Computed values

When P_S (site 6 of 7) in ordered W₀.₇₅Mo₀.₂₅S₁.₇₅Se₀.₂₅ (space group Pm) (1 in 28) is calculated with r2SCAN+rVV10, the substitutional energy is 1.96 eV.

We ran PBEsol on Mg_In (next to 1 As and 3 Sb) in In₂Al₄AsSb₅ (space group P1) (1 in 4) (remark: doubtful) and found that its substitutional energy is -0.08 eV.

When Hf substituting for Y (next to 2 Pt, 1 S and 3 Se) in Y4PtSe2S (space group P2/m) (1 in 16) is calculated with PBEsol, the substitutional energy is 1.28 eV.

We ran r²SCAN on Al_Ga in Ir₇Ga (space group Fm3̄m) (1 in 4) and found that its substitutional energy is -1.31 eV.

We ran PBEsol on Co_Ni in Ru₂PtNiAl₄ (space group P4/mmm) (1 in 4) and found that its substitutional energy is 0.39 eV.

When Mg_Ni in gamma′-trinickel aluminide (1 in 24) is calculated with BEEF-vdW, the substitutional energy is 0.46 eV.

We ran r²SCAN on S_Se (6-fold site) in ScAgSe₂ (space group R3m) (1 in 14) and found that its substitutional energy is -0.29 eV.

When Ge_As in Ba₂Au₂SnAs (space group P6̄m2) (1 in 4) is calculated with PBEsol, the substitutional energy is 0.85 eV.

When Ga_Co (next to 4 Co, 6 Fe and 4 Ni) in Fe₃Co₃Ni (space group P1) (1 in 12) is calculated with r²SCAN (remark: doubtful: it includes the strain energy of another functional's geometry), the substitutional energy is -0.27 eV.

When As_Se (site 2 of 2) in Pb₃SSeTe (space group P3m1) (1 in 6) is calculated with LDA (remark: doubtful: it includes the strain energy of another functional's geometry), the substitutional energy is 1.44 eV.

We ran vdW-DF-C09 on As_S (site 2 of 2) in SeS (selenium monosulfide) (space group P2₁2₁2₁) (1 in 16) (remark: doubtful: it includes the strain energy of another functional's geometry) and found that its substitutional energy is 0.62 eV.

We ran PBEsol on Cd_Ag (10-fold site) in SrAuAg₂ (space group R3m) (1 in 16) and found that its substitutional energy is -0.14 eV.

When Au_Zn (site 2 of 2) in Ti₁₂AgZn₃ (space group P4/mmm) (1 in 6) is calculated with r²SCAN, the substitutional energy is -0.56 eV.

When Al_In (4-fold site) in In₃S₄ (space group I4₁/amd) (1 in 12) is calculated with PBEsol, the substitutional energy is -0.97 eV.

We ran r²SCAN on Ni_Rh in MgFeRhPt (space group F4̄3m) (1 in 8) and found that its substitutional energy is 0.77 eV.

When Te_Se (next to 1 Ca and 5 La) in CaLa₄Se₅ (space group I4/m) (1 in 15) is calculated with r2SCAN+D3(BJ), the substitutional energy is 1.06 eV.

When Si_Ge in ordered LiSn₀.₅Ge₀.₅S₂ (space group Cm) (1 in 4) is calculated with MACE-MPA-0 (machine-learned potential), the substitutional energy is -0.96 eV.

When F substituting for O (next to 2 Mn and 1 W) in Mn2HfWO8 (space group Cmmm) (1 in 16) is calculated with r²SCAN (remark: not the ground state; doubtful: it includes the strain energy of another functional's geometry), the substitutional energy is -0.90 eV.

When Co_Ir (next to 4 In and 8 Ir) in ordered Ir₃In₀.₅Al₀.₅ (space group P4/mmm) (1 in 24) is calculated with r2SCAN+rVV10 (remark: doubtful: it includes the strain energy of another functional's geometry), the substitutional energy is 0.27 eV.

We ran PBEsol on Bi_Ge (next to 2 Ge and 2 Sn) in ordered Sn₀.₅Ge₀.₅ (space group Cm) (1 in 18) and found that its substitutional energy is 0.48 eV.

When Ta_Ti in HfTiMoSi₆ (space group P2) (1 in 4) is calculated with r2SCAN+SOC (remark: doubtful: it includes the strain energy of another functional's geometry), the substitutional energy is 0.22 eV.

We ran vdW-DF3-opt2 on Pt_Pd in SrPdBi₂O₆ (space group R3) (1 in 4) and found that its substitutional energy is -0.48 eV.

We ran optB88-vdW on Ni substituting for V in scheelite-type ScVO4 (space group I41/a) (1 in 4) (remark: doubtful: it includes the strain energy of another functional's geometry) and found that its substitutional energy is 8.83 eV.

When Cd substituting for Ca (16-fold site) in Ca3PdZn8 (space group C2/m) (1 in 9) is calculated with optPBE-vdW, the substitutional energy is 0.64 eV.